DFT results

monoclinic SnPbSi4C5Ge in Cm was studied in GGA-PBE, where its near-Fermi-level density of states (DOS, window half-width ≈ 0.4 eV) equals 0.059 states/eV per atom.